{"compound": "Sc2AlGaO6", "space_group": "R3", "method": "DFT-r2SCAN", "remark": "doubtful: it includes the strain energy of another functional's geometry", "mixing energy relative to ScAlO3 and ScGaO3 in the R32 structure [meV atom⁻¹]": -2.253}